First-principles data

PBE predicts that Pd3Ni4 in #166 (spin-paired calculation) (remark: doubtful: it includes the strain energy of another functional's geometry) has an energy relative to the ferromagnetic start of 88.05 meV per Ni atom.
PBE+U gives LaLuNi2O6 in Imm2 (no spin) (remark: doubtful: it includes the strain energy of another functional's geometry) an energy relative to the ferromagnetic start of 987.4 meV per Ni atom.
PBE predicts that Ni3SO6 in #146 (spin-paired calculation) has an energy relative to the ferromagnetic start of 35.94 meV per Ni atom.
PBE predicts that L10 NiPt in P4/mmm (spins alternating (001) planes) (remark: doubtful: it includes the strain energy of another functional's geometry) has an energy relative to the ferromagnetic start of 52.18 meV per Ni atom.
TPSS gives Ni in #225 (spin-paired calculation) (remark: doubtful: it includes the strain energy of another functional's geometry) an energy relative to the ferromagnetic start of 64.64 meV per Ni atom.
PBE predicts that Ni2SiO4 spinel (spin-paired calculation) has an energy relative to the ferromagnetic start of 808.9 meV per Ni atom.
PBE gives Pt3Ni4 in Cm (no spin) an energy relative to the ferromagnetic start of 46.46 meV per Ni atom.
LDA gives Ni8CN in #123 (spin-paired calculation) (remark: doubtful: it includes the strain energy of another functional's geometry) an energy relative to the ferromagnetic start of 0.55 meV per Ni atom.
revPBE gives PdNi in #59 (magnetic moments reversed on every other (110) plane) (remark: doubtful: it includes the strain energy of another functional's geometry) an energy relative to the ferromagnetic start of 90.93 meV per Ni atom.
PBEsol predicts that ZnNi2O4 in #227 (spin-paired calculation) has an energy relative to the ferromagnetic start of 82.02 meV per Ni atom.
PBEsol predicts that ZnCdNi4O8 in #216 (spin-paired calculation) has an energy relative to the ferromagnetic start of 58.80 meV per Ni atom.
r²SCAN+rVV10 predicts that NiAu in #123 (spin-paired calculation) (remark: doubtful: it includes the strain energy of another functional's geometry) has an energy relative to the ferromagnetic start of 24.73 meV per Ni atom.